Calculated properties

Q: What does DFT-LDA give for CrFeIr2 in Pmmm (+3% biaxial strain in the (001) plane)?
A: The density of states within about 0.2 eV of the Fermi energy is 1.131 states/eV per atom, the average Fermi velocity is 3.319 10⁵ m/s, the DOS spin polarization near E_F is 5.06 %, the largest atomic spin magnetic moment is 1.991 μ_B, the MAE per atom (> 0 for easy axis) is -0.258 meV atom⁻¹ and the MAE per unit volume (positive for easy-axis anisotropy) is -3.206 MJ/m³.